Simulation summary

## Y2In2Se5S (#8)
rVV10 results
remark: without LO-TO splitting
highest zone-center phonon frequency: 262 cm⁻¹